First-principles data

The reaction BH3(g) → BH2* + H* (dissociative adsorption) at neighbouring atoms of two dimers in one row (bare Si and bare Si) on clean silicon (001) surface with a 2×1 reconstruction (2.36 nm² slab cell) was studied in r2SCAN+rVV10 (remark: the path was followed in a higher electronic state), where its bond distance of the new B-Si bond in the product state equals 1.92 Å and its bond distance of the new H-Si bond in the product state equals 1.49 Å.